Simulation summary

(101) surface of α-cristobalite SiO2 with 4.9 Si–H bonds per nm², tetrakis(ethylmethylamido)hafnium adsorbed, 1.63 nm² surface unit cell / rev-vdW-DF2//r2SCAN+rVV10 (remark: not checked against measurements) / adsorption energy for molecular (undissociated) adsorption, negative if favorable: -0.61 eV
amorphous HfO2 with 6.7 OH per nm², reaction O-H* + ZnEt2 → O-ZnEt* + C2H6 (ZnEt2 = diethylzinc), 1.19 nm² cell / HSE06-D3(BJ)//r2SCAN+rVV10 (remark: r2SCAN+rVV10 missed its lab check on barriers; one patch of a glass that a learned potential made) / barrier height measured from the adsorbed state: 0.71 eV / ETS − E(separated reactants): -0.46 eV
bare (111) face of copper, (tert-butylimido)tris(dimethylamido)tantalum adsorbed on a full inhibitor layer of butanethiol (bound by BuSH → C4H9S* + ½ H2; 6.1 per nm²), less one molecule per cell,, 1.48 nm² surface unit cell, gas-phase pressure of 10 Pa / transition-state theory on optB88-vdW//r2SCAN+rVV10 (remark: not checked against measurements; with estimated vibrations) / base-10 logarithm of the equilibrium fractional coverage of the intact adsorbate at 250 °C, without reactions: -7.8
clean TiN (100) facet, H2 adsorbed on a full inhibitor layer of iodoethane (bound by EtI → C2H5* + I*; 1.7 per nm²), 1.78 nm² surface unit cell / RPBE//r2SCAN+rVV10 (remark: r2SCAN+rVV10 missed its lab check on layers' densities and losses) / adsorption energy for molecular (undissociated) adsorption, negative if favorable: 0.08 eV
bare (110) face of tungsten, dimethylbis(methylcyclopentadienyl)hafnium adsorbed on a full inhibitor layer of aniline (bound by aniline → C6H6N* + ½ H2; 2.7 per nm²), 1.48 nm² surface unit cell / transition-state theory on rev-vdW-DF2//r2SCAN+rVV10 (remark: not checked against measurements; with estimated vibrations) / Arrhenius activation energy for molecular desorption (250 °C): 0.64 eV / decadic logarithm of the molecular desorption rate constant in s⁻¹ at 150 °C: 10.7 / decadic logarithm of the molecular desorption rate constant in s⁻¹ at 250 °C: 12.2
bare (0001) face of ruthenium, HfCl4 adsorbed on a full inhibitor layer of 1,3-diisopropylimidazol-2-ylidene (bound by IiPr → C9H15N2* + ½ H2; 1.9 per nm²), 1.57 nm² surface unit cell / optB88-vdW//r2SCAN+rVV10 (remark: not checked against measurements) / adsorption energy for molecular (undissociated) adsorption, negative if favorable: -0.61 eV